| compound | symmetry | functional | alloy formation enthalpy from the Pmm2 parent compounds Cs$_{2}$PtCl$_{2}$Br$_{2}$ and Cs$_{2}$PtI$_{2}$Br$_{2}$ [meV/atom] |
|---|---|---|---|
| PtCs$_{2}$IClBr$_{2}$ | Pm | r²SCAN0 | 0.658 |